NiFeO(PO4) (space group C2/c) by r2SCAN+U → calculated direct band gap 2.11 eV
K2PbO2 (space group Cm) by HSE06+D3 → calculated direct band gap 3.48 eV, decomposition energy (negative if stable) 60 meV atom⁻¹
Li8UP (space group Cmcm) by DFT-r2SCAN → average volume per atom 21 Å³/atom
Si3H2 (space group Pmna) by DFT-PBE → average volume per atom 19 Å³/atom
Pt2BeAl (space group P2_1) by DFT-r2SCAN → elastic shear modulus 62 GPa, elastic modulus 169 GPa
BaHfWO6 (space group P312) by PBE0 → average volume per atom 16 Å³/atom
LiNiN (space group P-6m2) by DFT-PBEsol → net magnetic moment μ 0.0 Bohr magnetons per atom
Ca2MgMn2P2O2 (space group I4/mmm) by DFT-r2SCAN → net magnetic moment μ 0.0 Bohr magnetons per atom
K2MnTiCl6 (space group Pmc2_1) by r2SCAN+U+rVV10 → net magnetic moment μ 0.0 Bohr magnetons per atom
Rb2CuMnCl6 (space group C2/m) by r2SCAN+U+rVV10 → average volume per atom 25 Å³/atom
AgCuBr2 (space group I-42d) by HSEsol → calculated direct band gap 1.88 eV, D_calc 5.39 g/cc, decomposition energy (negative if stable) 1 meV atom⁻¹
K5Co2F12 (space group P1) by r2SCAN+U → ΔE_f -2.6 eV/atom